First-principles data

Calculations on K4Na4SiGe3As8 in C2 (-3.6% biaxial strain in the (001) plane, other dimensions held) with GGA-PBE yield an E_strain of 13.45 meV/atom and an average in-plane stress (tensile positive) of -2.193 GPa.
Calculations on Y₃BePS₄ in P4̄3m, #215 (-4.5% biaxial strain parallel to (001), zero out-of-plane strain) with PW91 yield an E_strain of 53.60 meV/atom and an average in-plane stress (tensile positive) of -9.250 GPa.
With CHGNet 0.3.0 (machine-learned potential), we obtain for NiPdGeSi in Pmn2₁, #31 (-0.8% equibiaxial strain in (001)) an E_strain of 0.337 meV/atom and an average in-plane stress (tensile positive) of -0.386 GPa.
Calculations on SiC in P6̄m2, #187 (+3.6% biaxial strain parallel to (0001), zero out-of-plane strain) with GFN1-xTB (tight binding) yield an E_strain of 70.82 meV/atom and an average in-plane stress (tensile positive) of 18.16 GPa.
With MACE-MPA-0 (machine-learned potential), we obtain for CoPd₃Se₂Te₂ in P3m1, #156 (-1.2% equibiaxial strain in (0001)) an E_strain of 2.026 meV/atom and an average in-plane stress (tensile positive) of -1.357 GPa.
With rigid-ion Morse (force field), we obtain for SnGeSi₂O₈ in Imm2, #44 (+2% equibiaxial strain in (001)) an E_strain of 9.601 meV/atom and an average in-plane stress (tensile positive) of 7.750 GPa.
Calculations on Ti₅Zr in P6̄m2, #187 (+1% [112̄0] uniaxial strain) with PET-MAD-S 1.6 (machine-learned potential) yield an E_strain of 0.128 meV/atom and an applied uniaxial stress (σ > 0 for tension) of 0.553 GPa.
With rev-vdW-DF2, we obtain for C in R-3m (+1.6% biaxial strain in the (0001) plane, other dimensions held) an E_strain of 16.54 meV/atom and an average in-plane stress (tensile positive) of 17.93 GPa.
With GGA-PBEsol, we obtain for chalcopyrite CuInSe2 in I-42d (+3% biaxial strain in the (001) plane) an E_strain of 7.778 meV/atom and an average in-plane stress (tensile positive) of 1.741 GPa.
With rigid-ion Morse (force field), we obtain for ZnSiO₃ in Imm2, #44 (-2% [010] uniaxial strain) an E_strain of 2.797 meV/atom and an applied uniaxial stress (σ > 0 for tension) of -4.981 GPa.
Calculations on D022 NbPd3 in I4/mmm (-2.4% biaxial strain in the (100) plane) with PET-OMat-S (machine-learned potential) yield an E_strain of 13.42 meV/atom and an average in-plane stress (tensile positive) of -5.993 GPa.
With GGA-PBE, we obtain for a sheet of W2MoTe2SSe3 (+1.5% biaxial strain in its plane) an E_strain of 5.565 meV/atom and an average in-plane stress σ2D (+ tensile, − compressive) of 1.839 N/m.